DFT results

| crystal | space group | case | functional | remark | result |
|---|---|---|---|---|---|
| VTe4 | P4/mcc | fixed TaTe4 cell | DFT-PBEsol | - | density of states within about 0.2 eV of the Fermi level 0.418 states/eV per atom |
| NbVN | P31m | - | TM | - | volume 12 Å³ per atom |
| GeSn10C | P3m1 | - | PET-OMat-S (machine-learned potential) | - | bulk modulus 40 GPa |
| As2O2Te | I4/mmm | - | DFT-HSE06 | - | formation energy -0.2 eV per atom |
| HfPtSe2Te2 | Pm | - | optB88-vdW | - | computed band gap 0.0 eV |
| BaZnCdO3 | Imm2 | - | DFT (LDA) | doubtful: it includes the strain energy of another functional's geometry | energy of mixing from BaZn2O3 and BaCd2O3 in the Immm structure 24.29 meV/atom |
| Nb2FeNiSn2 | I-42d | - | DFT-HSE06 | - | computed band gap 0.7 eV |
| Mn4CP | I422 | - | DFT-r2SCAN | - | lowest optical phonon at the zone centre (negative if imaginary) -172.5 cm⁻¹ |
| Ti2NbAl9 | P-3m1 | - | DFT-r2SCAN | - | bulk modulus 122 GPa |
| BaCaZnTe3 | Cmcm | +6.75% shear strain between [001] and [100] | DFT-r2SCAN | - | lowest optical phonon at the zone centre (negative if imaginary) 29.21 cm⁻¹; mean electronic relative permittivity 6.417; long-wavelength refractive index (mean over directions) 2.533 |
| K3Au3P2 | R-3m | - | DFT-HSE06 | - | computed band gap 1.7 eV |
| Al4Si4As3P | Cm | - | DFT-r2SCAN | - | hole mass (harmonic mean over directions) 0.261 m_e; highest zone-centre vibration of the computed cell 480.5 cm⁻¹; energy of mixing from AlSiP and AlSiAs in the P3m1 structure 0.571 meV/atom |